Within r²SCAN, the Σ19 (331)[1-10] symmetric tilt grain boundary in fcc Rh is found to have a shortest Rh-Rh distance of 2.48 Å.
Within rev-vdW-DF2, MnP-type RhSi is found to have a shortest Rh-Rh distance of 2.851 Å, a shortest Rh-Si distance of 2.422 Å and a shortest Si-Si distance of 2.687 Å.